Calculated properties

TASK run on monoclinic Pb₆Se₅Te [C2/m], neutral Se vacancy (site 1 of 3), 36-atom supercell (remark: doubtful) finished: calculated largest energy gap near the Fermi level = 0.668 eV